DFT results

When Au2InSb [Amm2] is calculated with r²SCAN, the absorption of a small sphere in water (400 to 700 nm) is 11 μm²/μm³ and the absorption of a small sphere in water (700 to 1350 nm) is 1.9 μm²/μm³.

When Ca2Ge3Ir4Sc [P-4m2] is calculated with r²SCAN, the absorption of a small sphere in water (400 to 700 nm) is 14 μm²/μm³ and the absorption of a small sphere in water (700 to 1350 nm) is 6.0 μm²/μm³.

When TaGa3 [I4/mmm] is calculated with r²SCAN, the absorption of a small sphere in water (400 to 700 nm) is 4.9 μm²/μm³ and the absorption of a small sphere in water (700 to 1350 nm) is 1.7 μm²/μm³.

We ran r²SCAN on Al4Ba2GaGe3 [P-4m2] and found that its absorption of a small sphere in water (400 to 700 nm) is 12 μm²/μm³ and its absorption of a small sphere in water (700 to 1350 nm) is 5.0 μm²/μm³.

When ordered Ag2Te0.5S0.5 [Imma] is calculated with r²SCAN, the absorption of a small sphere in water (400 to 700 nm) is 11 μm²/μm³ and the absorption of a small sphere in water (700 to 1350 nm) is 4.8 μm²/μm³.

We ran r²SCAN on Al2La8Ru [C2/m] and found that its absorption of a small sphere in water (400 to 700 nm) is 13 μm²/μm³ and its absorption of a small sphere in water (700 to 1350 nm) is 4.1 μm²/μm³.

When GaPt3Si2 [P21/m] is calculated with r²SCAN, the absorption of a small sphere in water (400 to 700 nm) is 14 μm²/μm³ and the absorption of a small sphere in water (700 to 1350 nm) is 5.5 μm²/μm³.

When Ti2Rh2Au [P4/mbm] is calculated with r²SCAN, the absorption of a small sphere in water (400 to 700 nm) is 10 μm²/μm³ and the absorption of a small sphere in water (700 to 1350 nm) is 5.0 μm²/μm³.

When Ti3Mn [Immm] is calculated with r²SCAN, the absorption of a small sphere in water (400 to 700 nm) is 9.0 μm²/μm³ and the absorption of a small sphere in water (700 to 1350 nm) is 4.1 μm²/μm³.

When Ga2SnZn2 [I4/mmm] is calculated with r²SCAN, the absorption of a small sphere in water (400 to 700 nm) is 4.8 μm²/μm³ and the absorption of a small sphere in water (700 to 1350 nm) is 1.8 μm²/μm³.

When CSeZr2 [R3m] is calculated with r²SCAN, the absorption of a small sphere in water (400 to 700 nm) is 14 μm²/μm³ and the absorption of a small sphere in water (700 to 1350 nm) is 6.0 μm²/μm³.

We ran r²SCAN on IrSr2 [Fm-3m] and found that its absorption of a small sphere in water (400 to 700 nm) is 19 μm²/μm³ and its absorption of a small sphere in water (700 to 1350 nm) is 3.7 μm²/μm³.

When IrNb2Ta3 [Cmmm] is calculated with r²SCAN, the absorption of a small sphere in water (400 to 700 nm) is 12 μm²/μm³ and the absorption of a small sphere in water (700 to 1350 nm) is 3.6 μm²/μm³.

When AuLa5 [P4/mmm] is calculated with r²SCAN, the absorption of a small sphere in water (400 to 700 nm) is 17 μm²/μm³ and the absorption of a small sphere in water (700 to 1350 nm) is 4.2 μm²/μm³.

We ran r²SCAN on ScRh2Sn [P4/mmm] and found that its absorption of a small sphere in water (400 to 700 nm) is 15 μm²/μm³ and its absorption of a small sphere in water (700 to 1350 nm) is 5.7 μm²/μm³.

When CaMg3Cu8 [R3m] is calculated with r²SCAN, the absorption of a small sphere in water (400 to 700 nm) is 26 μm²/μm³ and the absorption of a small sphere in water (700 to 1350 nm) is 2.5 μm²/μm³.

When Pd3Sc5 [P63/mcm] is calculated with r²SCAN, the absorption of a small sphere in water (400 to 700 nm) is 22 μm²/μm³ and the absorption of a small sphere in water (700 to 1350 nm) is 5.3 μm²/μm³.

We ran r²SCAN on CGaYb3 [Pm-3m] and found that its absorption of a small sphere in water (400 to 700 nm) is 16 μm²/μm³ and its absorption of a small sphere in water (700 to 1350 nm) is 12 μm²/μm³.

When Ag2CaGe [P4/nmm] is calculated with r²SCAN, the absorption of a small sphere in water (400 to 700 nm) is 16 μm²/μm³ and the absorption of a small sphere in water (700 to 1350 nm) is 2.2 μm²/μm³.

When Cu3NiS4 [I-42m] is calculated with r²SCAN, the absorption of a small sphere in water (400 to 700 nm) is 56 μm²/μm³ and the absorption of a small sphere in water (700 to 1350 nm) is 4.9 μm²/μm³.

When CSe2TeY4 [P2/m] is calculated with r²SCAN, the absorption of a small sphere in water (400 to 700 nm) is 14 μm²/μm³ and the absorption of a small sphere in water (700 to 1350 nm) is 12 μm²/μm³.

When BiHf [P213] is calculated with r²SCAN, the absorption of a small sphere in water (400 to 700 nm) is 10 μm²/μm³ and the absorption of a small sphere in water (700 to 1350 nm) is 4.9 μm²/μm³.

We ran r²SCAN on Ag2In3La3Pd [P-62m] and found that its absorption of a small sphere in water (400 to 700 nm) is 19 μm²/μm³ and its absorption of a small sphere in water (700 to 1350 nm) is 5.5 μm²/μm³.

When titanium(II) selenide (TiSe) [Pnma] is calculated with r²SCAN, the absorption of a small sphere in water (400 to 700 nm) is 19 μm²/μm³ and the absorption of a small sphere in water (700 to 1350 nm) is 6.1 μm²/μm³.